DFT results

We ran PBEsol on the defect of charge −1 in silicon comprising 2 added Na, 1 added H and 1 missing Si (geometry 498312) and found that its energy from the start is -1.01 eV.
We ran PBEsol on HfO2: monoclinic HfO2 with 1 C and 4 H added, in charge state +2, structure ecf556 and found that its energy from the start is 0.60 eV.
When configuration 015127 of the (+1 C, −2 S) defect in ML MoS2 is calculated with DFT (r2SCAN), the energy from the start is -1.17 eV.
When Cu: the Cu(111) surface with 2 Cu and 1 Si added, structure bce602 is calculated with DFT (r2SCAN), the energy from the start is -0.24 eV.
We ran PBEsol on BN: monolayer hexagonal BN with 2 B and 2 O added, and 1 N removed, structure a029f7 and found that its energy from the start is -3.24 eV.
We ran PBEsol on In2O3: In2O3 with 1 N and 2 H added, in charge state −1, structure 776a2a and found that its energy from the start is -3.14 eV.
When SiO2: α-quartz with 1 O, 1 P and 3 H added, and 1 Si removed, in charge state +1, structure a8c94d is calculated with PBEsol, the energy from the start is -0.81 eV.
When AlN: AlN with 1 C added, and 1 Al and 2 N removed, in charge state +1, structure 962850 is calculated with PBEsol, the energy from the start is -4.35 eV.
When GaAs: GaAs with 1 As, 1 Zn and 1 H added, and 2 Ga removed, in charge state −2, structure 2443e4 is calculated with DFT (r2SCAN), the energy from the start is -3.75 eV.
When Ge: germanium with 1 O, 2 P and 1 H added, and 2 Ge removed, in charge state +1, structure 7e85d5 is calculated with DFT (r2SCAN), the energy from the start is -0.10 eV.
When Ru: the Ru(0001) surface with 3 N and 2 H added, structure 81ba6e is calculated with PBEsol, the energy from the start is -1.26 eV.
We ran PBEsol on SiC: 4H-SiC with 2 Al, 1 C and 1 N added, and 2 Si removed, in charge state −2, structure 214ebe and found that its energy from the start is -1.31 eV.